DFT results

| compound | symmetry | method | electron effective mass m* [m_e] |
|---|---|---|---|
| monoclinic PbLiCsS₂ | C2/m | r²SCAN+rVV10 | 0.51 |